Calculated properties

We ran rVV10 on PtHfS3Se in Pm, monoclinic and found that its lowest optical phonon at the zone centre (negative if imaginary) is 62.11 cm⁻¹.

We ran DFT (r2SCAN) on a (110) slab of carbon nitride imide (HC2N3) (7.7 Å thick) and found that its ionization potential is 6.8 eV.

We ran DFT-PBEsol on Cu2Pt3Mo in P4/mmm, tetragonal and found that its density of states within about 0.2 eV of the Fermi level is 0.612 states/eV per atom.

When a thin film exposing the (100) face of NiTiBaAs2 (approx. thickness 12 Å, Ta instead of the outermost Ti) is calculated with DFT-PBEsol, the mean distance to the nearest neighbour is 2.598 Å, the height between the outermost atoms is 10.16 Å and the distance from a replaced site to the nearest atom of the rest of the film is 2.467 Å.

We ran r2SCAN+D3(BJ) on a 2D slab of InSiTe3 in P-31m, trigonal (layer count 1) and found that its electron affinity is 4.4 eV.

When W substituting for V in BaHfV2O8 in P-3m1 (1 in 6) is calculated with MS0 (remark: doubtful: it includes the strain energy of another functional's geometry), the substitution energy is 2.5 eV.

We ran hybrid DFT (HSE06) on a thin film exposing the (11-20) face of GaTi6N (~12 Å thick, indexed on the ordered crystal's axes, outermost Ti replaced by Zr) and found that its density of states within about 0.2 eV of the Fermi level is 0.654 states/eV per atom.

When a Ge(Al) center in AlAg in Fd-3m, cubic (site fraction 1/16) is calculated with hybrid DFT (HSE06), the density of states within about 0.4 eV of the Fermi level is 0.303 states/eV per atom.

When Au substituting for Be (site 1 of 3) in Be3Zn3SeTe5 in P3m1 (1 in 9) is calculated with HLE17, the theoretical widest gap near the Fermi level is 1.810 eV and the theoretical gap between filled and empty levels is 0.000 eV.

We ran SevenNet-l3i5 (machine-learned potential) on TiHf2Ge2(101) surface in P4/mbm, tetragonal (9.8 Å thick) and found that its surface energy is 1.8 J/m².

When a 2D slab of BiTeCl in P63mc, hexagonal (layer count 1) is calculated with r2SCAN+D3(BJ), the hole mass (harmonic mean over directions) is 1.310 m_e.

When AuAlClBr3 in P1 is calculated with DFT (LDA), the lowest optical phonon at the zone centre (negative if imaginary) is 25.15 cm⁻¹.